DFT results

formula, system, theory, remark, result
an adlayer of CH3CH(CH3)O on Si-terminated C49-TiSi2(021) (axes a < c < b), 1.36 nm² cell, rev-vdW-DF2, "not checked against measurements; a forced packing, past saturation; lies above a mixture of thinner and denser layers in rev-vdW-DF2", "integral formation energy per adsorbate at 6.6 nm⁻² coverage, vs. CH4(g), H2O(g) and H2(g) 1.70 eV"
an adlayer of atomic P on Si-terminated tetragonal MoSi2(112), 1.24 nm² cell, RPBE//rev-vdW-DF2, not checked against measurements, "E_f per adsorbate at 0.8 nm⁻² (average, referenced to PH3(g) and H2(g)) -0.80 eV; E_f per adsorbate at 2.4 nm⁻² (average, referenced to PH3(g) and H2(g)) -0.82 eV; E_f per adsorbate at 4.8 nm⁻² (average, referenced to PH3(g) and H2(g)) -0.55 eV"